DFT results

crystal & functional & remark & result \\
\hline
gas-phase reaction SeH(OH) → Se + H2O & PBE0-D3(BJ) & not checked against measurements; the products need a change of spin & activation enthalpy at 298 K (one step) 173.4 kJ/mol; activation entropy at 298 K and 1 bar (one step) -2 J/(mol K) \\
the gas-phase reaction Si(NMe2)(OMe)3 → SiH(OMe)3 + MeN=CH2 & CCSD(T)//PBE0-D3(BJ) & not checked against measurements; a structure keeps a stray imaginary mode & activation enthalpy at 298 K (one step) 332.8 kJ/mol \\